Positive charge carriers (holes) in tetragonal ordered CdTe₀.₅Se₀.₅ (I4̄2d) was studied in r²SCAN+SOC (remark: The undoped crystal's own electrons and holes change the coefficient by 10 μV/K or more up to 10¹⁸ per cm³ at 900 K, and the second set's often at heavier doping and lower temperature too. Those values hang on the gap, and on giving electrons and holes the same relaxation time. r2SCAN usually makes a gap too narrow. HSE06 gives these bands a gap of 1.27 eV), where its peak τ-scaled power factor σS²/τ at 300 K equals 6.2 ×10¹⁰ W/(m K² s), its peak τ-scaled power factor σS²/τ at 600 K equals 18 ×10¹⁰ W/(m K² s) and its peak τ-scaled power factor σS²/τ at 900 K equals 35 ×10¹⁰ W/(m K² s).